Within HSE06 on r2SCAN geometries, an O atom (bonded to 2 In, 1 Ga and 1 Zn; to 1 In, 1 Ga and 1 Zn without the defect; 2.81 Å from the defect) at interstitial H (charge -1; as H on metal; nearest metals In at 1.8 Å, In at 2.8 Å, Zn at 3.1 Å, Ga at 3.1 Å and Zn at 3.3 Å) in InGaZnO4 (amorphous, quench rate = 270 K/ps) (remark: such values missed their lab check; a learned potential made the glass; usually not the lowest form at this charge) is found to have a quadrupole coupling C_Q of ¹⁷O of 2.49 MHz.